Computed values

With EAM (force field), we obtain for L12 Pd3Ag a lowest zone-center optical phonon frequency (negative if imaginary) of 126.8 cm^-1.